| formula | space group | functional | energy of formation [eV/atom] |
|---|---|---|---|
| Li5Zn2 | R-3m | PET-OMat-S (machine-learned potential) | -0.13 |
| half-Heusler LuPdSb | F-43m | PET-OMat-S (machine-learned potential) | -1.07 |